Computed values

When the gas-phase dissociation BMeBr⁻ → BBr + CH3⁻ is calculated with ωB97M-V//ωB97X-D3(BJ) (remark: not checked against measurements), the reaction energy for dissociation at 0 K is 3.62 eV.
When the gas-phase dissociation ZnMe(NCO)⁺ → Zn(NCO) + CH3⁺ is calculated with ωB97M-V//ωB97X-D3(BJ) (remark: not checked against measurements), the reaction energy for dissociation at 0 K is 2.88 eV.
When the gas-phase fragmentation of GeHF₃⁺ to H⁺ and neutral GeF₃ is calculated with ωB97M-V//ωB97X-D3(BJ) (remark: not checked against measurements), the reaction energy for dissociation at 0 K is 3.78 eV.
When the gas-phase dissociation OsF2⁻ → OsF + F⁻ is calculated with ωB97M-V//ωB97X-D3(BJ) (remark: not checked against measurements; includes a large, rough spin-orbit shift), the reaction energy for dissociation at 0 K is 4.24 eV.
When removal of a neutral H₂O fragment from AlCl₃(OH₂)⁺ in vacuum to leave AlCl₃⁺ is calculated with ωB97M-V//ωB97X-D3(BJ) (remark: not checked against measurements), the reaction energy for dissociation at 0 K is 2.12 eV.
We ran ωB97M-V//ωB97X-D3(BJ) on the gas-phase fragmentation of OsO₂F₂⁺ to F⁺ and neutral OsO₂F (remark: not checked against measurements) and found that its reaction energy for dissociation at 0 K is 10.18 eV.
We ran ωB97M-V//ωB97X-D3(BJ) on the gas-phase dissociation BH3(NH3)⁺ → BH3 + NH3⁺ (remark: not checked against measurements) and found that its reaction energy for dissociation at 0 K is 2.12 eV.
When removal of a neutral CO fragment from Mo(CO)(NH₃)⁺ in vacuum to leave Mo(NH₃)⁺ is calculated with ωB97M-V//ωB97X-D3(BJ) (remark: not checked against measurements), the reaction energy for dissociation at 0 K is 1.20 eV.
When the gas-phase dissociation Hf(OEt)3⁺ → Hf(OEt)2 + OEt⁺ (rearranged) is calculated with ωB97M-V//ωB97X-D3(BJ) (remark: not checked against measurements), the reaction energy for dissociation at 0 K is 5.20 eV.
We ran ωB97M-V//ωB97X-D3(BJ) on the gas-phase dissociation AlH2(NHtBu)⁻ → AlH(NHtBu)⁻ + H (remark: not checked against measurements; the ion is at best metastable) and found that its reaction energy for dissociation at 0 K is 2.40 eV.
We ran ωB97M-V//ωB97X-D3(BJ) on the gas-phase fragmentation of TiOCl₂⁺ to O⁺ and neutral TiCl₂ (remark: not checked against measurements) and found that its reaction energy for dissociation at 0 K is 8.94 eV.
When the gas-phase dissociation IrCp(cod)⁺ → IrCp⁺ + cod (cod: 1,5-cyclooctadiene) is calculated with ωB97M-V//ωB97X-D3(BJ) (remark: not checked against measurements), the reaction energy for dissociation at 0 K is 4.85 eV.
When the gas-phase dissociation SnCl3(StBu)⁺ → SnCl3⁺ + StBu is calculated with ωB97M-V//ωB97X-D3(BJ) (remark: not checked against measurements), the reaction energy for dissociation at 0 K is 2.42 eV.
When the gas-phase dissociation Zn(allyl)Me⁻ → Zn(allyl)⁻ + CH3 is calculated with ωB97M-V//ωB97X-D3(BJ) (remark: not checked against measurements; the ion is at best metastable), the reaction energy for dissociation at 0 K is 1.59 eV.
When GaCl₂(PH₃)⁻(g, loosely bound complex) → GaCl(PH₃)⁻(g) + Cl(g) is calculated with ωB97M-V//ωB97X-D3(BJ) (remark: not checked against measurements), the reaction energy for dissociation at 0 K is 4.93 eV.
We ran ωB97M-V//ωB97X-D3(BJ) on the gas-phase fragmentation of InHCl₂⁺ to H⁺ and neutral InCl₂ (remark: not checked against measurements) and found that its reaction energy for dissociation at 0 K is 5.81 eV.